Crystal & Symmetry & System & Theory & Remark & Result & lab value \\
\hline
monoclinic VNa$_{3}$F$_{6}$ & - & - & r²SCAN & - & maximum site-projected spin moment 1.642 μ_B & - \\
MgGeP2 & I-42d & Ag substituting for Mg, 1 in 10 & HSE06 & - & theoretical width of the largest electronic gap close to E$_{F}$ 1.339 eV; theoretical highest occupied to lowest unoccupied eigenvalue gap 0.217 eV; total spin moment m$_{s}$ of the cell 1 μ_B; maximum site-projected spin moment 0.136 μ_B & undoped MgGeP2 (sphalerite, F-43m): band gap 2.0 eV \\
tetragonal Pt$_{2}$HfMgSr & I$\bar{4}$m2, tetragonal & gold dopant on a platinum site (AuPt), site fraction 1/10 & PET-OMat-S (machine-learned potential) & - & ΔE$_{sub}$ 0.92 eV & - \\
monoclinic Sb$_{4}$O$_{5}$Br$_{2}$ & P2$_{1}$/c, monoclinic & neutral bromine vacancy (VBr), 44-atom supercell, elemental reference states & PBEsol & doubtful: the cell isn't fully relaxed & E$_{f}$ 2.76 eV & - \\
orthorhombic Au$_{2}$Pd$_{3}$NiTa$_{2}$ & C222, orthorhombic & - & PBEsol & - & polycrystalline longitudinal sound velocity 4.635 km/s; isotropic aggregate V$_{S}$ 2.237 km/s; θ$_{D}$ from the mean sound velocity 303.0 K & - \\
tetragonal Bi$_{5}$SnIn$_{2}$Ni$_{4}$ & P$\bar{4}$2m, tetragonal & - & r²SCAN & - & formation enthalpy 0.05 eV per atom & - \\
NbNiSn & P63/mmc & Sb substituting for Sn, 1 in 12 & HSE06 & - & ΔE$_{sub}$ -0.06 eV & - \\
CuGeAsS & R3m & (11-20) surface, 3.8 Å film & r²SCAN & - & E$_{surf}$ 0.49 J/m² & - \\
trigonal AlHgSCl (11$\bar{2}$0) surface & P3m1, trigonal & 5.4 Å thick film & HSE06 & - & mean nearest-neighbor separation 2.415 Å; film thickness (nucleus to nucleus) 6.338 Å; minimum nearest-neighbour distance 2.084 Å & - \\
hexagonal In$_{2}$FeY$_{6}$ & P$\bar{6}$2m, hexagonal & neutral antisite indium on the yttrium sublattice (InY) (14-fold site), 27-atom simulation cell & r²SCAN & - & density of electronic states g(E) within roughly 0.4 eV on either side of the Fermi level 0.859 states/eV per atom; spin polarization near the Fermi level 12.88 %; total spin moment m$_{s}$ of the cell 2.985 μ_B; maximum site-projected spin moment 2.260 μ_B & - \\
orthorhombic CoNbP (010) surface & Pnma, orthorhombic & 5.4 Å thick film & vdW-DF-cx & - & density of electronic states g(E) within roughly 0.2 eV on either side of the Fermi level 1.015 states/eV per atom & - \\
rhombohedral CuLi$_{4}$Cl$_{5}$ & R3m, rhombohedral & palladium dopant on a lithium site (PdLi) (site 3 of 4), site fraction 1/16 & HSE06 & doubtful & theoretical width of the largest electronic gap close to E$_{F}$ 1.786 eV & - \\
cubic ZnSc$_{2}$Mg (110) surface & Fm$\bar{3}$m, cubic & 9.7 Å thick film & BLYP & - & density of electronic states g(E) within roughly 0.2 eV on either side of the Fermi level 1.125 states/eV per atom & - \\
Y2CrFe & R3m & Mn substituting for Cr, 1 in 7 & MACE-MPA-0 (machine-learned potential) & - & ΔE$_{sub}$ -0.52 eV & - \\
tetragonal Ru$_{2}$LaSb$_{2}$ & I4/mmm, tetragonal & - & PBEsol & - & formation enthalpy -0.50 eV per atom & - \\
orthorhombic SnPd$_{2}$Ca (100) surface & Pna2$_{1}$, orthorhombic & 3.7 Å thick film & r²SCAN & - & E$_{surf}$ 1.04 J/m² & - \\
cubic Au$_{4}$YCa$_{3}$ & Im$\bar{3}$m, cubic & magnesium dopant on a calcium site (MgCa), site fraction 1/12 & MACE-MPA-0 (machine-learned potential) & - & ΔE$_{sub}$ 0.50 eV & - \\
tetragonal ZnCa$_{2}$Si$_{2}$O$_{7}$ & P$\bar{4}$2$_{1}$m, tetragonal & bismuth dopant on a zinc site (BiZn), site fraction 1/4 & HSE06 & - & theoretical width of the largest electronic gap close to E$_{F}$ 3.200 eV; theoretical highest occupied to lowest unoccupied eigenvalue gap 1.810 eV; total spin moment m$_{s}$ of the cell 1 μ_B; maximum site-projected spin moment 0.370 μ_B & - \\
Co$_{2}$AsTe$_{2}$ & - & tin dopant on an arsenic site (SnAs) in a sheet, site fraction 1/7 & PBEsol & doubtful & vacuum work function 4.64 eV & - \\
hexagonal SnGaMg$_{14}$ & P$\bar{6}$m2, hexagonal & - & r2SCAN+SOC & - & density of electronic states g(E) within roughly 0.4 eV on either side of the Fermi level 0.391 states/eV per atom & - \\
rhombohedral LaBaTe$_{2}$ (11$\bar{2}$0) surface & R$\bar{3}$m, rhombohedral & 11.6 Å thick film & rMS-RPBEl & - & vacuum work function 2.15 eV & - \\
triclinic In$_{2}$CuSe$_{3}$Cl & P1, triclinic & neutral copper vacancy (VCu), 35-atom simulation cell & r²SCAN & - & average outward relaxation of the first-neighbor shell around the defect -0.104 Å; largest displacement magnitude among host-lattice atoms 0.187 Å & - \\
monoclinic HfTe$_{3}$ & P2$_{1}$/m, monoclinic & bismuth dopant on a hafnium site (BiHf), site fraction 1/8 & vdW-DF3-opt1 & - & density of electronic states g(E) within roughly 0.4 eV on either side of the Fermi level 0.357 states/eV per atom & - \\
monoclinic AuCa$_{2}$Sr$_{2}$ & C2/m, monoclinic & potassium dopant on a strontium site (KSr), site fraction 1/12 & r²SCAN & doubtful: the cells may differ in a second way, such as a distortion that only some of them made, so their differences needn't come from the stated change & ΔE$_{sub}$ 0.45 eV & - \\